compound & symmetry & case & functional & remark & specific surface energy [J m-2] \\
\hline
LuY$_4$Co$_4$Al$_3$ & Cmcm & (021) surface plane & r²SCAN & - & 1.38 \\
Ni$_{15}$OsIr$_2$Zn$_2$ & R-3m & (10-11) surface plane & r²SCAN & - & 2.27 \\
NaZn2AlTe4 & I-4 & (102) surface & r²SCAN & - & 0.26 \\
YAc$_8$Sc$_7$O$_{24}$ & P-1 & (10-1) surface plane & r²SCAN & - & 1.24 \\
NaBeAsO$_4$ & I-4 & (100) surface plane & r²SCAN & - & 0.79 \\
ErCo3Si2 & Imma & (121) surface, no spin & r²SCAN & - & 2.45 \\
CoNi & R-3m & (10-17) surface plane & r²SCAN & - & 2.43 \\
Mg$_4$InGa$_7$Te$_{16}$ & P-4 & (112) surface plane & r²SCAN & - & 0.40 \\
Bi3Mn2SbSeS7 & P21/m & (001) surface, another cut & r2SCAN+rVV10 & - & 0.53 \\
L10 PdCd & - & (100) surface plane & r²SCAN & - & 1.30 \\
ZrPtAu & I4mm & (110) surface & r²SCAN & - & 1.47 \\
In2Al3P5 & Cmc21 & (310) surface & r²SCAN & - & 0.81 \\
TiTaFeCoAs2 & Pmn21 & (100) surface, no spin & GGA-PBEsol & - & 2.41 \\
chalcopyrite BeSnP$_2$ & - & (213) surface plane & r²SCAN & may be polar & 1.09 \\
PbSb2O6-type calcium metaantimonate & P-31m & (0001) surface plane & r²SCAN & - & 0.92 \\
ZnAl$_4$SiAs$_6$ & I-42d & (106) surface plane & r²SCAN & - & 0.85 \\